amorphous SiO2 surface with an OH density of 4.1 nm⁻², pentakis(dimethylamido)tantalum adsorbed, 1.45 nm² supercell by optB88-vdW//r2SCAN+rVV10 (remark: not checked against measurements; one patch of a glass that a learned potential made; the slab has a lower form) → adsorption energy for molecular (undissociated) adsorption, negative if favourable -1.49 eV